C substituting for one Si atom at a depth of 3.3 Å in Ni/Si-terminated NiSi(010) (indices refer to a cell with b < a < c) was studied in RPBE on rescaled rev-vdW-DF2 geometries (remark: the same calculation in rev-vdW-DF2 missed its lab check on pure metals), where its reaction energy for C substitution on the Si site, consuming CH4(g) and producing 2 H2(g) and Si(s) equals 4.54 eV and its ΔE_seg (this site minus the equivalent site at 5.0 Å depth) equals 0.02 eV.